DFT results

- La<sub>2</sub>TmInO<sub>6</sub> (P2<sub>1</sub>/c, No. 14): r²SCAN formation energy -3.3 eV/atom